DFT results

When wurtzite Ga0.75Sc0.25N with In on 4.17% of the cation sites (stress-free, one quasi-random Ga34Sc12In2N48 cell) is calculated with r²SCAN+rVV10 (remark: not checked against measurements), the ε⊥(0) relative to c at fixed strain is 10.49 and the static dielectric constant parallel to c at constant strain, ε∥^S is 12.59.
When a rhodium-for-indium substitution in InP is calculated with r²SCAN+rVV10 (remark: this charge state isn't settled), the nearest-neighbor Rh-P distance (charge state 0) is 2.29 Å, the Rh displacement from the ideal lattice site, charge state 0 is 0.18 Å, the nearest-neighbor Rh-P distance (charge state -1) is 2.28 Å and the Rh displacement from the ideal lattice site, charge state -1 is 0.10 Å.
We ran r2SCAN on HfRuP (P-62m, no. 189) (r2SCAN-relaxed structure) and found that its product of bulk resistivity and electron mean free path for current along a, with constant mean free path is 33.0 ×10⁻¹⁶ Ω m², its (ρ₀λ)_c, constant mean free path is 7.85 ×10⁻¹⁶ Ω m² and its ratio λ/⟨σ⟩ of mean free path to direction-averaged conductivity (constant λ) is 16.0 ×10⁻¹⁶ Ω m².
We ran ωB97M-V//ωB97X-D3(BJ) on the electron-induced cleavage of a free RhCl(PF3)2 molecule into neutral RhCl(PF3), the PF3⁺ fragment ion and 2 outgoing electrons (remark: not checked against measurements; a ground state's spin is unsure) and found that its 0 K thermochemical limit for the reaction is 13.23 eV.
When a chromium-for-aluminum substitution in AlN (using elemental reference phases for the atomic chemical potentials) is calculated with r²SCAN with HSE06 band edges (remark: not checked against measurements), the defect formation energy at mid-gap is 3.21 eV and the equilibrium charge state for a mid-gap Fermi level is 1 e.
When the vacancy–vacancy complex (V_{Si}–V_{O}) in α-quartz SiO2 (N↑ − N↓ equivalent to 0 μB at q = 0 and 1 μB at q = -1, higher-lying local minimum at q = -1) is calculated with HISS (remark: a lower electronic state was found; such values missed their lab check), the vertical photoionisation energy for electron release from charge state -1 is 8.62 eV and the vertical emission energy for radiative capture of a hole by the defect in charge state -1 is 0.35 eV.
We ran LAK ΔSCF on r²SCAN geometries on an Al atom (bonded to 3 O at 1.81 to 2.02 Å and 1 W at 2.69 Å; 2.6 Å into the amorphous Al2O3 from the electrode's outer plane) in a stack of amorphous Al2O3 between W(110) electrodes (remark: atoms' shifts narrowly missed their lab check; one small model of the interface; the stack has a lower, rebuilt form; the shift's zero is unsure by a few tenths of an eV; the frozen core made Al's shifts 12% off in test molecules) and found that its Al 2p XPS chemical shift referenced to the average binding energy of amorphous Al2O3 sites 3 to 5.5 Å from the metal is -1.66 eV.
We ran r2SCAN on an O atom (bonded to 2 Ga and 1 Zn; 2.92 Å from the defect) at an O vacancy (charge 0; the missing O was bonded to 2 In and 1 Ga; nearest metals Ga at 1.6 Å, In at 1.8 Å, In at 1.9 Å, In at 3.1 Å and Ga at 3.3 Å) in amorphous multicomponent oxide with In, Ga and Zn cations in a mole ratio of 4:2:3 (remark: such values missed their lab check; a learned potential made the glass) and found that its ¹⁷O quadrupole coupling C_Q (eQV_zz/h) is 4.64 MHz and its quadrupolar asymmetry parameter ηQ is 0.50.
We ran B2GP-PLYP-D3(BJ)//ωB97X-D3(BJ) on the ionizing electron–AlCl(NH2) collision in the gas phase that yields the AlCl cation, a neutral NH2 fragment and 2 free electrons (remark: not checked against measurements) and found that its 0 K thermochemical limit for the reaction is 11.63 eV.
When HCOOH(ads) → COOH(ads) + H(ads) on Ru(0001) at a PhEt precoverage of 1.3 nm⁻² (1.59 nm² cell, PhEt: ethylbenzene) is calculated with rev-vdW-DF2 (remark: this method missed its lab check on clean surfaces' barriers; any barrier to entering the layer is left out), the transition-state energy relative to the gas-phase reactant is -0.50 eV.
We ran r²SCAN with semicore states on an O atom (bonded to 4 In at 2.16 to 2.32 Å) (the lower in coupling of 2 such) in amorphous In-Zn oxide (In:Zn = 5:1) (defect-free, quenched sample 2) (remark: such values missed their lab check; a learned potential made the glass) and found that its ¹⁷O quadrupole coupling C_Q (eQV_zz/h) is -2.99 MHz.
We ran PBE0-D3(BJ)/SMD//B3LYP-D4 with no outer waters on the aqueous conversion of [Hf(C3H2O4)(H2O)6]²⁺ (square antiprismatic, singlet, ligand bound by 2 carboxyl O) to [Hf(C3H3O4)(OH)(H2O)5]²⁺ (dodecahedral, singlet, ligand bound by 2 carboxyl O, protonated at carboxyl O) (balanced by liquid water; ligand, in any protonation state: malonate) (remark: not checked against measurements) and found that its standard Gibbs energy change at 25 °C is 10.5 kJ/mol.
When an O atom (bonded to 2 In, 1 Ga and 1 Zn; 2.72 Å from the defect) at interstitial H (charge -1; as H on metal; nearest metals Ga at 1.6 Å, Zn at 2.6 Å, Zn at 2.9 Å, Zn at 3.0 Å and Zn at 3.0 Å) in amorphous In-Ga-Zn oxide (In:Ga:Zn = 1:1:4) is calculated with r2SCAN (remark: not checked against measurements; a learned potential made the glass; usually not the lowest form at this charge; without the cell's charged background, about 0.2 eV higher per unit of positive charge; with the core hole its sign may differ), the O 1s XPS binding energy shift (initial-state approximation) referenced to the mean of all O sites in the defect-free film is 0.42 eV and the defect-induced initial-state shift in the O 1s binding energy of the same atom is -0.19 eV.
When an O atom (bonded to 4 In; 3.80 Å from the defect) (the lower in shift of 2 such) at interstitial H (charge -1; as a hydroxyl; nearest metals In at 2.9 Å, In at 2.9 Å, In at 2.9 Å, In at 3.0 Å and In at 3.0 Å) in In2O3 (amorphous) is calculated with r2SCAN (remark: not checked against measurements; a learned potential made the glass; it may ionize in a larger cell; metals trap two of the electrons, and in HSE06 such forms are almost never as stable as charge +1; includes a lasting rearrangement of the glass; without the cell's charged background, about 0.2 eV higher per unit of positive charge; with the core hole its sign may differ), the O 1s XPS binding energy shift (initial-state approximation) referenced to the mean of all O sites in the defect-free film is 0.32 eV and the defect-induced initial-state shift in the O 1s binding energy of the same atom is -0.10 eV.
We ran HSE06 on the chromium interstitial in α-GeSe (Pnma, no. 62) (remark: a lower state may be missing; less sure for a partly filled d or f shell; this method missed its lab check) and found that its (2+/+) charge transition level above the VBM is 0.59 eV, its (2+/+) charge transition level below the CBM is 0.77 eV, its (+/0) charge transition level above the VBM is 1.15 eV and its donor ionization energy (+/0) is 0.21 eV.
When a free-standing 1.3 nm diameter [100] nanowire of Al3Sc (Pm-3m) (32 atoms per repeat, as Al24Sc8) is calculated with r2SCAN (remark: this method missed its lab check on elements' work functions), the Φ is 3.88 eV.
We ran transition-state theory on optB88-vdW//r²SCAN+rVV10 on bis(ethylcyclopentadienyl)ruthenium adsorbed on a full inhibitor layer of butylphosphonic acid (bound by BuPO3H2 + OH* → PC4H10O3* + H2O; 3.3 per nm²) on OH-terminated amorphous HfO2 (6.7 OH nm⁻²) (in-plane cell area 1.19 nm², pressure of the gas 10 Pa) (remark: not checked against measurements; one patch of a glass that a learned potential made; with estimated vibrations) and found that its base-10 logarithm of the equilibrium fractional coverage of the intact adsorbate at 250 °C, without reactions is -5.0.
When the gas-phase dissociation Zr(NH2)(NMe2)2⁺ → Zr(NMe2)2 + NH2⁺ is calculated with ωB97M-V//ωB97X-D3(BJ) (remark: not checked against measurements; a ground state's spin is unsure; spin-contaminated), the energy change on dissociation at 0 K is 10.20 eV.
We ran transition-state theory on PBE0-D3(BJ) on the gas-phase reaction SbH2F → SbH + HF (remark: not checked against measurements; the products need a change of spin) and found that its log10 of the first-order rate coefficient at the high-pressure limit, in s⁻¹, at 200 °C is -10.6, its log10 of the first-order rate coefficient at the high-pressure limit, in s⁻¹, at 300 °C is -6.4 and its log10 of the first-order rate coefficient at the high-pressure limit, in s⁻¹, at 400 °C is -3.4.
We ran optB88-vdW//rev-vdW-DF2 on the reaction SiClOCH(CH2N(CH3)2)(CH3)* → SiOCH(CH2N(CH3)2)(CH3)* + Cl* on Si-terminated NiSi2(111) (remark: not checked against measurements) and found that its surface reaction energy ΔE, each adsorbate in its own cell is -0.20 eV.
When plasma-free, thermal ALD of MnP-type RhSi on its own Si-terminated (011) face (indexed with b < a < c), dosing RhF6 before SiH2I2 (doses: 10 Pa for 2 s then 100 Pa for 10 s, with 5 s purges) is calculated with a mean-field microkinetic model on rev-vdW-DF2 (worse than guessing on published processes) (remark: this model missed its lab check; some by-products' volatility is assumed; saturation is unsure, as dense layers rebuild the surface; no growth of RhSi, with solid RhF3 favoured; that may be false, as this functional puts deposition too far uphill), the net Rh GPC at 100 °C is 0.00 atoms/nm² and the net Si GPC at 100 °C is 0.00 atoms/nm².
We ran HISS on W replacing Ga, plus added H, near the interface of an amorphous Al2O3 layer on amorphous InGa3Zn2O8 (0.6 Å from interface 1 on the amorphous InGa3Zn2O8 side) (remark: one site in one model; includes a wider rearrangement of the stack; not checked against measurements) and found that its energy required to remove the H atom to a free neutral atom at fixed defect charge +2 is 2.61 eV and its energy required to remove the H atom to a free neutral atom at fixed defect charge +1 is 2.69 eV.
When gaseous RuH(CO)2 (name: dicarbonylhydridoruthenium) is calculated with PBE0-D3(BJ)//ωB97X-D3(BJ) (remark: not checked against measurements), the vertical ionization energy is 8.23 eV, the adiabatic ionization energy is 7.43 eV, the vertical electron affinity (VEA) is 1.10 eV, the adiabatic electron affinity (AEA) is 1.67 eV and the anion VDE is 2.09 eV.
When an osmium-for-gallium substitution in InGaZnO4 (P2/m, no. 10) (ordered cation arrangement, net magnetization 2 μB (q = +1), 3 μB (q = 0)) is calculated with HSE06 + one-dimensional multiphonon theory (remark: a lower electronic state was found; other routes probably dominate; near or past the s-wave limit, so it only shows fast capture; such values missed their lab check badly, and real capture can be far faster), the electron-capture cross section of the +1 charge state at room temperature, direct multiphonon process is 2.9e-16 cm², the electron-capture cross section of the +1 charge state at 150 K, direct multiphonon process is 7.4e-18 cm², the electron-capture cross section of the +1 charge state at 450 K, direct multiphonon process is 1.5e-15 cm², the direct multiphonon electron capture coefficient at room temperature for the defect in charge state +1 is 6.8e-09 cm³/s and the activation energy of the electron capture cross-section near 300 K, charge state +1 is 0.12 eV.
We ran r2SCAN on the niobium–copper interface formed by joining the bcc Nb(110) and fcc Cu(111) surfaces (written bottom/top, 10:14 surface unit cells matched, mismatch strain up to 1.6%, each crystal twisted by 9° from the previous one (close-packed rows)) (remark: an idealized interface) and found that its interlayer distance between the lower Nb and the upper Cu is 2.34 Å and its shortest distance from Nb atoms in the lower slab to Cu atoms in the upper slab is 2.53 Å.
When the gas-phase reaction Se(SiMe3)Cl → SeCl + SiMe3 is calculated with CCSD(T)//PBE0-D3(BJ), the bond dissociation enthalpy at 298 K is 330.2 kJ/mol.
We ran PBE0-D3(BJ)//ωB97X-D3(BJ) on the gas-phase dissociative electron attachment e⁻ + Sb(NH2)2 → Sb(NH2) + NH2⁻ (remark: not checked against measurements; a ground state's spin is unsure) and found that its 0 K thermochemical limit for the reaction is 2.01 eV.
We ran LDA on B-substituted wurtzite Al0.67Sc0.33N (4.17% cation-site substitution) (0 GPa, Al30Sc16B2N48 quasirandom supercell, single configuration) and found that its ε⊥(0) relative to c at fixed strain is 10.19 and its static dielectric constant parallel to c at constant strain, ε∥^S is 15.58.
When vacant O site near the boundary between non-crystalline SiO2 and non-crystalline InGaZnO4 (model 2) (0.5 Å from interface 1 on the amorphous InGaZnO4 side) is calculated with HISS (remark: one site in one model; a metastable level in HSE06; the glass itself may hold the carrier; includes a wider rearrangement of the stack; the same calculation in HSE06 missed its lab check), the (+1/0) charge transition level above the VBM of amorphous InGaZnO4 is 3.09 eV.
When the gas-phase reaction Sn(SMe)4 → Sn(SMe)3 + SMe is calculated with a collision-limit estimate on PBE0-D3(BJ) (remark: not checked against measurements), the log10 of the upper limit to the high-pressure-limit rate constant (s⁻¹) at 200 °C is -9.6, the log10 of the upper limit to the high-pressure-limit rate constant (s⁻¹) at 300 °C is -4.4 and the log10 of the upper limit to the high-pressure-limit rate constant (s⁻¹) at 400 °C is -0.8.
We ran PBEsol on cubic perovskite BaNbO3 (Pm-3m, no. 221) (r2SCAN-relaxed structure) and found that its Fermi velocity averaged over the Fermi surface is 6.87 ×10⁵ m/s.
When a Si dangling bond (backed by two Si and one Ge, a model of the Pb1 centre) near the interface of Si0.75Ge0.25(001)/SiO2 interface with Si0.75Ge0.25 pseudomorphically strained to Si (1.0 Å into the Si0.75Ge0.25 from interface 1, total charge 0, reaction: Si• + H2O → Si-OH + H) is calculated with HISS + transition-state theory with a kT/h prefactor (remark: one path at one site in one model; the released atom ends up bonded, not free; not checked against measurements), the decadic logarithm of the forward rate constant in 1/s, corrected for zero-point energy, at 125 °C is -11.6, the decadic logarithm of the forward rate constant in 1/s, corrected for zero-point energy, at 400 °C is -1.4, the log10 of the backward rate constant in s⁻¹, including ZPE correction, at 125 °C is -12.6 and the log10 of the backward rate constant in s⁻¹, including ZPE correction, at 400 °C is -1.9.